Relaxed structures from a DFT study of the reaction O-TaCl3(OH)* + H2O → O-TaCl2(OH)2* + HCl (co-reactant's ligand exchange; following O-H* + TaCl5 → O-TaCl4* + HCl and then O-TaCl4* + H2O → O-TaCl3(OH)* + HCl; the grafted Ta is bonded to one O and one OH of the surface) on α-cristobalite SiO2(101) with 4.9 single silanols per nm²

They can include metastable forms, forms that only their symmetry keeps from distorting, and reference structures, such as a clean host or a free molecule. Many lattices were held, and may come from another functional. Learned potentials proposed many of the starting structures, and made any amorphous part.

A slab (3 Cl, 16 H, 65 O, 32 Si and 1 Ta atoms), relaxed in r2SCAN+rVV10 with the first 40 atoms held:
117
Lattice="12.8567 0 0 -2.0524 12.6918 0 0 0 25" pbc="T T F"
H 7.08 2.814 6
H 3.353 5.987 6
H -0.375 9.16 6
H 8.755 12.333 6
H 1.73 0.184 6.474
H 10.859 3.357 6.474
H 7.132 6.53 6.474
H 3.405 9.703 6.474
O 5.86 1.102 7.332
O 2.133 4.275 7.332
O 11.262 7.448 7.332
O 7.535 10.621 7.332
Si 6.589 2.542 7.355
Si 2.862 5.715 7.355
Si -0.866 8.888 7.355
Si 8.264 12.061 7.355
Si 2.254 0.294 7.843
O 9.266 0.518 7.774
Si 11.383 3.467 7.843
O 5.539 3.691 7.774
Si 7.656 6.64 7.843
O 1.812 6.864 7.774
Si 3.929 9.813 7.843
O 10.942 10.037 7.774
O 0 2.816 7.898
O 9.129 5.989 7.898
O 5.402 9.162 7.898
O 1.675 12.335 7.898
Si 5.232 0.017 8.345
O 2.383 1.84 8.29
Si 1.505 3.19 8.345
O 11.512 5.013 8.29
Si 10.634 6.363 8.345
O 7.785 8.186 8.29
Si 6.907 9.536 8.345
O 4.058 11.358 8.29
O 7.806 2.577 8.414
O 4.078 5.75 8.414
O 0.351 8.923 8.414
O 9.48 12.096 8.414
Si 9.107 1.719 8.849
Si 5.379 4.892 8.848
Si 1.651 8.066 8.847
Si 10.773 11.238 8.841
O 10.411 2.675 8.865
O 6.681 5.848 8.866
O 2.952 9.023 8.869
O -0.774 12.187 8.871
O 5.282 0.655 9.832
O 1.533 3.796 9.843
O 10.677 7.002 9.829
O 6.916 10.172 9.829
O 8.932 1.129 10.338
O 5.179 4.302 10.335
O 1.462 7.477 10.341
O 10.511 10.639 10.315
O 1.824 11.668 11.224
Si 4.672 0.392 11.301
Si 0.953 3.545 11.323
O 9.33 5.285 11.262
Si 10.063 6.724 11.295
O 5.559 8.494 11.313
Si 6.338 9.914 11.315
O 0.167 2.128 11.36
O 3.65 1.581 11.684
O -0.076 4.735 11.69
O 9.028 7.896 11.677
O 5.316 11.096 11.717
Si 5.766 4.489 11.833
Si 2.02 7.667 11.847
O -0.265 10.111 11.821
Si 11.113 10.77 11.804
Si 9.477 1.315 11.851
O 10.944 0.648 12.021
O 7.23 3.825 11.954
O 3.483 7.022 12.02
O 9.643 2.875 12.242
O 5.897 6.05 12.218
O 2.147 9.238 12.231
Si 1.226 10.559 12.22
O -1.574 12.321 12.233
Si 8.746 4.221 12.34
O 5.821 0.357 12.432
Si 12.479 0.988 12.367
O 2.141 3.57 12.414
O 11.251 6.733 12.398
Si 5.02 7.394 12.374
O 7.555 9.93 12.375
O 8.438 0.58 12.83
Si 3.476 2.744 12.806
O 4.76 3.721 12.836
Si -0.27 5.909 12.782
O 0.99 6.919 12.846
Si 8.841 9.05 12.808
O 10.163 9.989 12.839
Si 5.131 12.256 12.842
O 1.199 11.221 13.711
O 8.755 4.836 13.837
O -0.132 1.437 13.928
O 5.234 7.913 13.897
H -0.298 2.349 14.191
O -0.477 5.178 14.227
H 9.58 5.164 14.206
O 3.215 2.128 14.279
O 8.661 8.434 14.288
H 4.574 8.475 14.32
O 5.055 11.695 14.346
H 7.779 8.13 14.528
H 4.314 11.166 14.676
H 0.965 0.439 14.889
H 3.962 1.959 14.86
H -0.192 5.655 15.01
O -0.516 12.474 15.353
Ta 0.896 11.322 15.54
Cl 2.822 9.789 15.698
Cl -0.359 9.695 16.527
Cl 4.192 0.118 16.777

A slab (2 Cl, 17 H, 66 O, 32 Si and 1 Ta atoms), relaxed in r2SCAN+rVV10 with the first 40 atoms held:
118
Lattice="12.8567 0 0 -2.0524 12.6918 0 0 0 25" pbc="T T F"
H 7.08 2.814 6
H 3.353 5.987 6
H -0.375 9.16 6
H 8.755 12.333 6
H 1.73 0.184 6.474
H 10.859 3.357 6.474
H 7.132 6.53 6.474
H 3.405 9.703 6.474
O 5.86 1.102 7.332
O 2.133 4.275 7.332
O 11.262 7.448 7.332
O 7.535 10.621 7.332
Si 6.589 2.542 7.355
Si 2.862 5.715 7.355
Si -0.866 8.888 7.355
Si 8.264 12.061 7.355
Si 2.254 0.295 7.843
O 9.267 0.518 7.774
Si 11.383 3.467 7.843
O 5.539 3.691 7.774
Si 7.656 6.64 7.843
O 1.812 6.864 7.774
Si 3.929 9.813 7.843
O 10.941 10.037 7.774
O 0 2.816 7.898
O 9.129 5.989 7.898
O 5.402 9.162 7.898
O 1.675 12.335 7.898
Si 5.232 0.017 8.345
O 2.383 1.84 8.29
Si 1.505 3.19 8.345
O 11.512 5.013 8.29
Si 10.634 6.363 8.345
O 7.785 8.186 8.29
Si 6.907 9.536 8.345
O 4.058 11.358 8.29
O 7.806 2.577 8.414
O 4.078 5.75 8.414
O 0.351 8.923 8.414
O 9.481 12.096 8.414
Si 9.108 1.721 8.853
O 10.408 2.677 8.865
Si 5.378 4.89 8.851
O 6.678 5.851 8.865
Si 1.652 8.063 8.851
O 2.953 9.023 8.866
Si 10.782 11.237 8.855
O -0.774 12.195 8.865
O 5.228 0.683 9.812
O 1.52 3.851 9.813
O 10.654 7.017 9.819
O 6.897 10.184 9.826
O 5.194 4.294 10.341
O 1.476 7.455 10.337
O 8.937 1.149 10.36
O 10.602 10.658 10.354
O 0.066 2.21 11.247
O 9.155 5.397 11.233
Si 4.542 0.484 11.256
Si 0.845 3.632 11.258
Si 9.965 6.8 11.256
O 5.434 8.58 11.304
Si 6.239 9.985 11.282
O 1.699 11.761 11.251
O 3.549 1.704 11.594
O -0.178 4.845 11.572
O 8.962 8.027 11.572
O 5.234 11.208 11.619
Si 9.42 1.405 11.888
Si 5.661 4.534 11.874
Si 1.926 7.711 11.873
Si 11.071 10.892 11.891
O 7.131 3.929 12.149
O 10.879 0.794 12.18
O 9.528 2.977 12.229
O 5.791 6.116 12.183
O 3.392 7.103 12.177
O 2.056 9.292 12.156
O -0.317 10.28 12.165
O -1.665 12.463 12.231
O 5.733 0.505 12.353
Si 12.438 1.16 12.392
O 2.004 3.684 12.381
Si 8.673 4.34 12.372
O 11.115 6.812 12.394
Si 4.944 7.469 12.38
O 7.416 10.015 12.39
Si 1.237 10.666 12.356
Si -0.41 5.954 12.734
Si 8.731 9.135 12.734
Si 5.008 12.375 12.716
O 8.349 0.642 12.846
Si 3.312 2.809 12.772
O 4.603 3.793 12.842
O 0.853 6.962 12.824
O 10.008 10.12 12.842
O 8.909 5.013 13.837
O 1.602 11.281 13.809
O -0.148 1.821 13.852
O 5.196 8.047 13.892
O -0.761 5.226 14.147
O 8.343 8.397 14.136
H 0.773 1.795 14.164
O 2.93 2.122 14.176
H 9.817 4.969 14.173
H 6.121 8.136 14.173
O 4.667 11.692 14.179
H 8.762 7.551 14.333
H -0.314 4.398 14.355
H 3.557 1.499 14.629
H 4.009 8.953 14.762
H 5.332 11.671 14.881
O 3.265 9.486 15.113
O 4.591 0.471 15.413
Ta 2.609 11.191 15.437
H 5.179 0.948 16.007
Cl 0.894 10.717 16.847
Cl 4.303 11.533 17.118

A slab (2 Cl, 17 H, 66 O, 32 Si and 1 Ta atoms), relaxed in r2SCAN+rVV10 with the first 40 atoms held:
118
Lattice="12.8567 0 0 -2.0524 12.6918 0 0 0 25" pbc="T T F"
H 7.08 2.814 6
H 3.353 5.987 6
H -0.375 9.16 6
H 8.755 12.333 6
H 1.73 0.184 6.474
H 10.859 3.357 6.474
H 7.132 6.53 6.474
H 3.405 9.703 6.474
O 5.86 1.102 7.332
O 2.133 4.275 7.332
O 11.262 7.448 7.332
O 7.535 10.621 7.332
Si 6.589 2.542 7.355
Si 2.862 5.715 7.355
Si -0.866 8.888 7.355
Si 8.264 12.061 7.355
Si 2.254 0.295 7.843
O 9.267 0.518 7.774
Si 11.383 3.467 7.843
O 5.539 3.691 7.774
Si 7.656 6.64 7.843
O 1.812 6.864 7.774
Si 3.929 9.813 7.843
O 10.941 10.037 7.774
O 0 2.816 7.898
O 9.129 5.989 7.898
O 5.402 9.162 7.898
O 1.675 12.335 7.898
Si 5.232 0.017 8.345
O 2.383 1.84 8.29
Si 1.505 3.19 8.345
O 11.512 5.013 8.29
Si 10.634 6.363 8.345
O 7.785 8.186 8.29
Si 6.907 9.536 8.345
O 4.058 11.358 8.29
O 7.806 2.577 8.414
O 4.078 5.75 8.414
O 0.351 8.923 8.414
O 9.481 12.096 8.414
Si 9.108 1.72 8.852
O 10.407 2.678 8.865
Si 5.378 4.89 8.852
O 6.678 5.851 8.865
Si 1.652 8.063 8.851
O 2.953 9.023 8.866
Si 10.783 11.238 8.854
O -0.774 12.195 8.865
O 5.227 0.684 9.812
O 1.521 3.853 9.812
O 10.648 7.014 9.821
O 6.895 10.186 9.825
O 5.197 4.295 10.343
O 1.476 7.458 10.338
O 8.938 1.138 10.354
O 10.606 10.66 10.354
O 0.054 2.224 11.245
Si 4.541 0.49 11.256
Si 0.841 3.642 11.255
O 9.143 5.413 11.253
Si 9.962 6.811 11.263
O 5.434 8.584 11.307
Si 6.237 9.99 11.281
O 1.699 11.767 11.256
O 3.548 1.711 11.593
O -0.176 4.86 11.565
O 8.969 8.047 11.578
O 5.23 11.212 11.619
Si 9.421 1.404 11.88
Si 5.661 4.536 11.877
Si 1.928 7.717 11.873
Si 11.077 10.904 11.889
O 10.879 0.793 12.181
O 9.527 2.978 12.201
O 7.128 3.929 12.161
O 5.79 6.119 12.182
O 3.393 7.107 12.178
O 2.059 9.298 12.156
O -0.316 10.287 12.17
O -1.657 12.477 12.218
O 5.732 0.512 12.353
Si 12.437 1.168 12.389
O 1.998 3.689 12.38
Si 8.672 4.337 12.378
O 11.116 6.822 12.397
Si 4.945 7.472 12.381
O 7.413 10.026 12.39
Si 1.24 10.67 12.36
Si -0.408 5.964 12.732
Si 8.734 9.157 12.737
Si 5.007 12.381 12.714
O 8.349 0.647 12.843
Si 3.307 2.816 12.769
O 4.597 3.799 12.843
O 0.855 6.972 12.827
O 10.01 10.143 12.843
O 1.605 11.281 13.815
O -0.147 1.823 13.851
O 8.918 4.972 13.855
O 5.194 8.05 13.894
O -0.755 5.231 14.143
O 8.342 8.435 14.145
H 0.776 1.799 14.158
O 2.923 2.128 14.173
H 9.831 4.939 14.177
H 6.119 8.13 14.18
O 4.668 11.703 14.181
H -0.294 4.411 14.356
H 8.839 7.659 14.423
H 3.551 1.504 14.624
H 4.016 8.965 14.763
H 5.338 11.682 14.878
O 3.28 9.502 15.125
O 4.594 0.486 15.399
Ta 2.62 11.207 15.439
H 5.191 0.972 15.977
Cl 0.909 10.737 16.859
Cl 4.303 11.574 17.123

A slab (2 Cl, 17 H, 66 O, 32 Si and 1 Ta atoms), relaxed in r2SCAN+rVV10 with the first 40 atoms held:
118
Lattice="12.8567 0 0 -2.0524 12.6918 0 0 0 25" pbc="T T F"
H 7.08 2.814 6
H 3.353 5.987 6
H -0.375 9.16 6
H 8.755 12.333 6
H 1.73 0.184 6.474
H 10.859 3.357 6.474
H 7.132 6.53 6.474
H 3.405 9.703 6.474
O 5.86 1.102 7.332
O 2.133 4.275 7.332
O 11.262 7.448 7.332
O 7.535 10.621 7.332
Si 6.589 2.542 7.355
Si 2.862 5.715 7.355
Si -0.866 8.888 7.355
Si 8.264 12.061 7.355
Si 2.254 0.295 7.843
O 9.267 0.518 7.774
Si 11.383 3.467 7.843
O 5.539 3.691 7.774
Si 7.656 6.64 7.843
O 1.812 6.864 7.774
Si 3.929 9.813 7.843
O 10.941 10.037 7.774
O 0 2.816 7.898
O 9.129 5.989 7.898
O 5.402 9.162 7.898
O 1.675 12.335 7.898
Si 5.232 0.017 8.345
O 2.383 1.84 8.29
Si 1.505 3.19 8.345
O 11.512 5.013 8.29
Si 10.634 6.363 8.345
O 7.785 8.186 8.29
Si 6.907 9.536 8.345
O 4.058 11.358 8.29
O 7.806 2.577 8.414
O 4.078 5.75 8.414
O 0.351 8.923 8.414
O 9.481 12.096 8.414
Si 1.653 8.066 8.847
Si 9.108 1.72 8.851
O 10.408 2.676 8.865
Si 5.377 4.889 8.851
O 6.678 5.847 8.865
O 2.953 9.025 8.868
Si 10.783 11.239 8.853
O -0.771 12.194 8.865
O 5.24 0.676 9.817
O 1.54 3.851 9.812
O 10.634 7.005 9.827
O 6.902 10.164 9.834
O 8.938 1.133 10.349
O 5.171 4.28 10.331
O 1.467 7.483 10.343
O 10.61 10.667 10.354
O 0.093 2.18 11.212
O 1.781 11.688 11.239
Si 4.577 0.442 11.263
Si 0.867 3.603 11.251
O 9.183 5.386 11.293
Si 9.983 6.794 11.291
O 5.473 8.531 11.328
Si 6.278 9.933 11.303
O 3.549 1.622 11.63
O -0.163 4.802 11.575
O 8.993 8.022 11.636
O 5.258 11.15 11.651
Si 9.445 1.383 11.869
Si 5.679 4.49 11.856
Si 1.949 7.65 11.874
Si -1.76 10.896 11.884
O 10.907 0.76 12.135
O 7.144 3.851 12.064
O 3.425 7.064 12.136
O -0.286 10.269 12.127
O 9.556 2.95 12.214
O 5.819 6.06 12.189
O -1.615 12.464 12.24
O 2.066 9.227 12.28
O 5.765 0.472 12.364
Si 12.456 1.146 12.366
O 2.025 3.633 12.376
Si 8.665 4.293 12.379
O 11.171 6.797 12.389
Si 4.985 7.419 12.413
O 7.454 9.987 12.406
Si 1.259 10.636 12.351
Si -0.388 5.903 12.746
Si 5.046 12.344 12.713
O 8.386 0.608 12.832
Si 3.333 2.766 12.775
O 4.633 3.731 12.829
O 0.899 6.89 12.833
Si 8.786 9.142 12.8
O 10.055 10.143 12.852
O -0.164 1.841 13.82
O 1.626 11.27 13.804
O 8.759 4.882 13.882
O 5.314 7.929 13.91
H 2.813 9.165 14.029
H 0.742 1.8 14.166
O 2.954 2.109 14.199
H 9.629 5.11 14.232
O -0.715 5.17 14.155
O 4.691 11.718 14.207
H -0.41 4.262 14.274
O 8.621 8.496 14.268
H 4.658 8.456 14.412
H 7.792 8.038 14.45
H 3.586 1.515 14.66
H 5.398 11.286 14.706
O 3.244 9.437 14.859
Ta 2.65 11.204 15.421
O 4.715 0.456 15.48
H 5.424 0.982 15.862
Cl 0.904 10.733 16.787
Cl 4.312 11.081 17.087

A slab (2 Cl, 17 H, 66 O, 32 Si and 1 Ta atoms), relaxed in r2SCAN+rVV10 with the first 40 atoms held:
118
Lattice="12.8567 0 0 -2.0524 12.6918 0 0 0 25" pbc="T T F"
H 7.08 2.814 6
H 3.353 5.987 6
H -0.375 9.16 6
H 8.755 12.333 6
H 1.73 0.184 6.474
H 10.859 3.357 6.474
H 7.132 6.53 6.474
H 3.405 9.703 6.474
O 5.86 1.102 7.332
O 2.133 4.275 7.332
O 11.262 7.448 7.332
O 7.535 10.621 7.332
Si 6.589 2.542 7.355
Si 2.862 5.715 7.355
Si -0.866 8.888 7.355
Si 8.264 12.061 7.355
Si 2.254 0.294 7.843
O 9.266 0.518 7.774
Si 11.383 3.467 7.843
O 5.539 3.691 7.774
Si 7.656 6.64 7.843
O 1.812 6.864 7.774
Si 3.929 9.813 7.843
O 10.942 10.037 7.774
O 0 2.816 7.898
O 9.129 5.989 7.898
O 5.402 9.162 7.898
O 1.675 12.335 7.898
Si 5.232 0.017 8.345
O 2.383 1.84 8.29
Si 1.505 3.19 8.345
O 11.512 5.013 8.29
Si 10.634 6.363 8.345
O 7.785 8.186 8.29
Si 6.907 9.536 8.345
O 4.058 11.358 8.29
O 7.806 2.577 8.414
O 4.078 5.75 8.414
O 0.351 8.923 8.414
O 9.48 12.096 8.414
Si 9.108 1.72 8.853
O 10.407 2.677 8.866
Si 5.378 4.89 8.852
O 6.678 5.851 8.865
Si 1.653 8.063 8.851
O 2.953 9.024 8.866
Si 10.782 11.238 8.854
O -0.775 12.196 8.865
O 5.233 0.688 9.81
O 1.516 3.849 9.816
O 10.647 7.017 9.821
O 6.899 10.189 9.823
O 5.195 4.295 10.342
O 1.482 7.457 10.339
O 10.607 10.649 10.35
O 8.938 1.137 10.355
O 1.7 11.774 11.248
Si 4.546 0.494 11.254
O 0.054 2.233 11.269
Si 0.847 3.646 11.267
O 9.158 5.408 11.258
Si 9.967 6.811 11.265
O 5.446 8.583 11.305
Si 6.243 9.992 11.28
O 3.556 1.717 11.591
O -0.162 4.871 11.582
O 8.969 8.042 11.586
O 5.232 11.211 11.617
Si 9.426 1.398 11.88
Si 5.67 4.535 11.873
Si 1.942 7.724 11.87
Si 11.085 10.898 11.881
O 7.138 3.923 12.143
O 2.077 9.306 12.142
O 10.883 0.78 12.174
O 9.537 2.972 12.203
O 5.803 6.117 12.178
O 3.405 7.11 12.177
O -0.305 10.282 12.162
O -1.647 12.473 12.198
Si 1.249 10.673 12.35
O 5.736 0.511 12.352
Si 12.439 1.156 12.394
O 2.009 3.691 12.387
Si 8.68 4.329 12.377
O 11.124 6.832 12.397
Si 4.958 7.471 12.379
O 7.421 10.033 12.385
Si -0.397 5.984 12.739
Si 8.739 9.162 12.737
Si 5.011 12.378 12.714
O 8.353 0.643 12.844
Si 3.32 2.817 12.772
O 4.61 3.8 12.846
O 0.868 6.99 12.83
O 10.022 10.14 12.841
O 1.613 11.283 13.806
O -0.155 1.774 13.872
O 8.909 4.96 13.858
O 5.211 8.046 13.893
H 0.766 1.761 14.18
O 2.944 2.125 14.176
H 9.817 4.93 14.192
O -0.751 5.275 14.161
H 6.137 8.13 14.175
O 8.343 8.454 14.151
O 4.672 11.693 14.178
H -0.216 4.53 14.452
H 8.86 7.699 14.452
H 3.573 1.502 14.626
H 4.025 8.957 14.758
H 5.332 11.697 14.886
O 3.277 9.487 15.107
O 4.607 0.472 15.417
Ta 2.624 11.193 15.43
H 5.199 0.95 16.006
Cl 0.908 10.716 16.842
Cl 4.32 11.536 17.114

A slab (2 Cl, 17 H, 66 O, 32 Si and 1 Ta atoms), relaxed in r2SCAN+rVV10 with the first 40 atoms held:
118
Lattice="12.8567 0 0 -2.0524 12.6918 0 0 0 25" pbc="T T F"
H 7.08 2.814 6
H 3.353 5.987 6
H -0.375 9.16 6
H 8.755 12.333 6
H 1.73 0.184 6.474
H 10.859 3.357 6.474
H 7.132 6.53 6.474
H 3.405 9.703 6.474
O 5.86 1.102 7.332
O 2.133 4.275 7.332
O 11.262 7.448 7.332
O 7.535 10.621 7.332
Si 6.589 2.542 7.355
Si 2.862 5.715 7.355
Si -0.866 8.888 7.355
Si 8.264 12.061 7.355
Si 2.254 0.294 7.843
O 9.266 0.518 7.774
Si 11.383 3.467 7.843
O 5.539 3.691 7.774
Si 7.656 6.64 7.843
O 1.812 6.864 7.774
Si 3.929 9.813 7.843
O 10.942 10.037 7.774
O 0 2.816 7.898
O 9.129 5.989 7.898
O 5.402 9.162 7.898
O 1.675 12.335 7.898
Si 5.232 0.017 8.345
O 2.383 1.84 8.29
Si 1.505 3.19 8.345
O 11.512 5.013 8.29
Si 10.634 6.363 8.345
O 7.785 8.186 8.29
Si 6.907 9.536 8.345
O 4.058 11.358 8.29
O 7.806 2.577 8.414
O 4.078 5.75 8.414
O 0.351 8.923 8.414
O 9.48 12.096 8.414
Si 5.379 4.894 8.849
Si 1.651 8.067 8.849
Si 10.775 11.238 8.843
Si 9.105 1.717 8.854
O 10.41 2.671 8.867
O 6.683 5.848 8.866
O 2.954 9.022 8.868
O -0.774 12.19 8.871
O 5.271 0.659 9.824
O 1.533 3.789 9.849
O 10.667 6.992 9.832
O 6.942 10.181 9.823
O 8.912 1.131 10.347
O 5.177 4.325 10.343
O 1.454 7.496 10.348
O 10.524 10.647 10.322
O 1.835 11.653 11.239
Si 4.649 0.393 11.285
O 0.139 2.121 11.34
Si 0.935 3.534 11.323
O 9.331 5.262 11.274
Si 10.054 6.709 11.297
O 5.553 8.484 11.252
Si 6.339 9.9 11.29
O 3.62 1.576 11.656
O -0.098 4.721 11.689
O 9.008 7.874 11.677
O 5.309 11.079 11.681
Si 11.108 10.775 11.82
Si 9.441 1.292 11.87
Si 5.733 4.502 11.853
Si 2.008 7.673 11.859
O -0.265 10.137 11.866
O 10.915 0.643 12.031
O 7.202 3.848 11.988
O 3.478 7.036 12.012
O 9.586 2.847 12.285
O 5.859 6.056 12.277
O 2.13 9.233 12.284
Si 1.231 10.573 12.276
O -1.602 12.328 12.262
O 5.824 0.407 12.393
Si 12.45 0.996 12.362
O 2.103 3.543 12.438
Si 8.725 4.218 12.361
O 11.246 6.733 12.394
Si 5.012 7.425 12.356
O 7.525 9.898 12.384
O 8.419 0.514 12.847
Si 3.448 2.717 12.803
O 4.717 3.715 12.825
Si -0.282 5.9 12.78
O 0.989 6.891 12.841
Si 8.83 9.033 12.806
O 10.136 9.989 12.83
Si 5.078 12.227 12.801
O 1.243 11.257 13.748
O -0.168 1.483 13.916
O 8.761 4.851 13.852
O 5.235 8.026 13.85
H 4.975 8.936 14.038
H -0.291 2.411 14.152
H 9.607 5.127 14.217
O -0.503 5.163 14.221
O 4.799 11.511 14.227
O 3.22 2.065 14.264
O 8.668 8.422 14.291
H 7.828 7.995 14.492
H 3.916 1.507 14.642
H 4.031 11.847 14.725
H 0.836 0.543 14.871
H -0.279 5.666 15.009
O -0.71 12.582 15.427
Cl 0.028 9.291 15.604
Ta 0.743 11.503 15.558
O 2.448 12.497 15.621
H 4.778 0.041 16.515
Cl 0.983 11.428 17.898
